DFT results

[PBE0-D3(BJ)] gas-phase reaction FeF3 → FeF2 + F: ΔH_diss(298 K) of the bond = 333.3 kJ/mol, ΔS_rxn at 298 K and 1 bar = 115 J/(mol K)
[HSE06 on r2SCAN+rVV10 geometries] tetragonal (P42/nmc) Hf0.5Zr0.5O2 with Ca on 3.12% of the cation sites and compensating vacancies on 1.56% of the O sites, clamped to the polar phase's (111) plane at -1% biaxial strain, in its own lowest orientation, one quasi-random Zr16Hf15CaO63 cell (remark: not checked against measurements; the tetragonal cell is distorted, and is tetragonal only on average): highest occupied level relative to that of the polar Pca2_1 film, aligned at the anions = -0.03 eV, E_CBM − E_CBM(polar Pca21 film), aligned at the anions = 0.43 eV